DFT results

formula, case, theory, E_vac − EF [eV]
MnNi₅, "(101̄0) surface slab, about 7 Å thick ({11-20} on the underlying hexagonal axes), with Co for the outermost Ni", r2SCAN, 4.17